Q: What does r²SCAN+rVV10 give for Ba8Pt3Cu (R-3m)?
A: The Cu-site Vzz is -0.76 ×10²¹ V/m², the electric field gradient asymmetry η at the copper nucleus is 0.00, the Cu quadrupolar coupling constant CQ (absolute value) is 4.03 MHz and the highest nuclear quadrupole resonance frequency of copper is 2.01 MHz.

Q: What does r2SCAN give for Sc₄GaTe₂Se (P2/m)?
A: The Ga-site Vzz is -1.20 ×10²¹ V/m², the electric field gradient asymmetry η at the gallium nucleus is 0.19, the Ga quadrupolar coupling constant CQ (absolute value) is 4.97 MHz, the highest nuclear quadrupole resonance frequency of gallium is 2.50 MHz, the Se-site Vzz is -1.61 ×10²¹ V/m² and the electric field gradient asymmetry η at the selenium nucleus is 0.87.